First-principles data

With PET-OMat-S (machine-learned potential), we obtain for TiSnSe4 (No. 10) (remark: doubtful: it includes the strain energy of another functional's geometry) a heat of formation of -0.65 eV atom⁻¹.